{"formula": "ordered Ba0.5Sr0.5LaAu4", "sg": "Immm", "xc": "PET-OMat-S (machine-learned potential)", "V/N [Å3/atom]": 27}
{"formula": "rubidium thallium indium telluride Rb2TlInTe2", "sg": "Pm", "xc": "r2SCAN meta-GGA", "density ρ [g/cm³]": 4.874, "mean NN distance [Å]": 3.268, "cell length a [Å]": 6.443, "b lattice parameter [Å]": 4.774, "c-axis length [Å]": 16.51, "lattice angle β of the conventional cell [°]": 90.02}
{"formula": "Nb3Pd2 intermetallic", "sg": "I4/mmm", "case": "+3% isotropic strain within the (001) plane", "xc": "r2SCAN meta-GGA", "D(E) averaged from about 0.2 eV below to about 0.2 eV above E_F [states/eV per atom]": 0.875, "strain energy [meV per atom]": 30.54, "mean in-plane stress σ_∥ (positive = tensile) [GPa]": 9.073}
{"formula": "GdIr2Ga2 intermetallic", "sg": "I4/mmm", "case": "ε_[001] = -2%, uniaxial", "xc": "r2SCAN meta-GGA", "wavenumber of the lowest-lying optical phonon at the Brillouin zone centre (negative if imaginary) [1/cm]": 86.21}
{"formula": "Fr2PI3Br2", "sg": "Cm", "xc": "r2SCAN meta-GGA", "remark": "doubtful", "harmonic average of the effective mass of holes over crystal directions [m_0]": 1.790}
{"formula": "lanthanum cobalt silicide LaCoSi3", "sg": "I4mm", "xc": "PBEsol+DMFT", "calculated band-gap energy [eV]": 0.0}
{"formula": "ordered InP0.4As0.4Sb0.2", "sg": "Cm", "case": "ε_[100] = -0.8%, uniaxial", "xc": "r2SCAN meta-GGA", "wavenumber of the lowest-lying optical phonon at the Brillouin zone centre (negative if imaginary) [1/cm]": 41.93}
{"formula": "Ti2NbAl5", "sg": "Pmmm", "xc": "vdW-DF-cx", "V/N [Å3/atom]": 16}
{"formula": "zinc manganese iodide Zn2MnI6", "sg": "P-31m", "xc": "HLE17", "remark": "doubtful", "harmonic average of the effective mass of holes over crystal directions [m_0]": 0.990}
{"formula": "ordered Cd0.25Zn0.25Hg0.5S0.25Te0.75", "sg": "Amm2", "xc": "PET-OMat-S (machine-learned potential)", "E_form [eV/atom]": -0.3}
{"formula": "WRu3Al2", "sg": "P4/mmm", "case": "-1% biaxial strain in the (100) plane", "xc": "PET-OMat-S (machine-learned potential)", "V/N [Å3/atom]": 14}
{"formula": "L12 Pt3Pd", "case": "using the Pt3Ag cell parameters", "xc": "DFT (PBEsol)", "wavenumber of the lowest-lying optical phonon at the Brillouin zone centre (negative if imaginary) [1/cm]": 118.9, "electron-phonon coupling constant λ": 0.467, "conduction-electron mean free path at room temperature [nm]": 5.643}
{"formula": "FeRu2Al", "sg": "R-3m", "xc": "DFT (PBEsol)", "V/N [Å3/atom]": 13}
{"formula": "Sb4Se3", "sg": "R-3m", "xc": "rVV10", "E_form [eV/atom]": -0.2}
{"formula": "GaAlAs2", "sg": "P3m1", "xc": "PBEsol on HSE06 bands + SOC", "μ_h in the basal plane at room temperature [cm²/Vs]": 527.4, "out-of-plane (c-axis) hole mobility at room temperature [cm²/Vs]": 186.1, "mean μ_p within the strained plane at room temperature [cm²/Vs]": 527.4, "component of the hole mobility tensor normal to the strained plane at room temperature [cm²/Vs]": 186.1}
{"formula": "Sc3BrCl2I6", "sg": "Cm", "xc": "HSE06+D3(BJ)", "incompressibility [GPa]": 9}
{"formula": "strontium silver gallium germanide SrAg2GaGe", "sg": "Imm2", "xc": "DFT (PBEsol)", "speed of sound (longitudinal, polycrystalline) [km s⁻¹]": 3.748, "speed of sound (shear waves, polycrystal) [km s⁻¹]": 1.831, "Debye temperature derived from elastic moduli [K]": 221.4}
{"formula": "TiNi4Ga intermetallic", "sg": "Cmmm", "case": "using the ScNi4Ga cell parameters", "xc": "HSE06 hybrid DFT", "calculated band-gap energy [eV]": 0.0}
{"formula": "ZrGe2O6", "sg": "P-31m", "xc": "rigid-ion Morse (force field)", "elastic constant C44 [GPa]": 175.7, "VRH Poisson's ratio": 0.262, "speed of sound (longitudinal, polycrystalline) [km s⁻¹]": 8.914, "speed of sound (shear waves, polycrystal) [km s⁻¹]": 5.062, "Debye temperature derived from elastic moduli [K]": 766.5}
{"formula": "La3Au3SbAs2H3", "sg": "R3", "xc": "PET-OMAD-S (machine-learned potential)", "V/N [Å3/atom]": 19}
{"formula": "Hf2ZrAgN", "sg": "P4/mmm", "xc": "PET-OMat-S (machine-learned potential)", "remark": "without LO-TO splitting", "highest-frequency Γ mode without LO–TO splitting [1/cm]": 567}
{"formula": "CuAgMnSiTe4", "sg": "I-4", "case": "using the CuAgHgSiTe4 cell parameters", "xc": "HISS", "highest spin moment of any atom [Bohr magnetons]": 4.723}
{"formula": "yttrium scandium gold germanide YScAu2Ge2", "sg": "P3m1", "xc": "r2SCAN meta-GGA", "D(E) averaged from about 0.2 eV below to about 0.2 eV above E_F [states/eV per atom]": 0.335}
{"formula": "lithium yttrium fluoride LiYF4", "sg": "P4/mmm", "lab value": "LiYF4 (scheelite, I41/a): band gap = 10.0 eV", "xc": "HSE06 hybrid DFT", "calculated direct band gap [eV]": 9.265}
{"formula": "In5AlN6", "sg": "P3m1", "xc": "optB88-vdW", "calculated band-gap energy [eV]": 0.2}
{"formula": "NaAgCdSiO4", "sg": "I-4", "xc": "HSE06 hybrid DFT", "calculated band-gap energy [eV]": 2.5}
{"formula": "SrMgScPt2 intermetallic", "sg": "F222", "xc": "r2SCAN meta-GGA", "calculated band-gap energy [eV]": 0.0}
{"formula": "SrLiIn4Pd2 intermetallic", "sg": "Immm", "xc": "PET-OMat-S (machine-learned potential)", "remark": "without LO-TO splitting", "highest-frequency Γ mode without LO–TO splitting [1/cm]": 415}
{"formula": "Ag3PS4", "sg": "I-42m", "xc": "HSE06 hybrid DFT", "remark": "doubtful", "harmonic average of the effective mass of holes over crystal directions [m_0]": 0.743}
{"formula": "CsAgPbF6", "sg": "P312", "case": "on the lattice of CsNaPbF6", "xc": "PBEsol+D3", "calculated direct band gap [eV]": 0.997}
{"formula": "lanthanum nickel copper carbide La2NiCuC", "sg": "P4/mmm", "xc": "HSE06 hybrid DFT", "remark": "without LO-TO splitting", "highest-frequency Γ mode without LO–TO splitting [1/cm]": 738}
{"formula": "Mg3Cd3Se5Te", "sg": "P3m1", "xc": "LAK", "remark": "doubtful: it includes the strain energy of another functional's geometry", "E_form [eV/atom]": -1.1}